Calculated properties

Ca₂Li₈AsP₃ (space group Pm, monoclinic)
functional: CAM-B3LYP
remark: doubtful: it includes the strain energy of another functional's geometry
energy of mixing from CaLi4P2 and CaLi4As2 in the R-3m structure: 2.056 meV/atom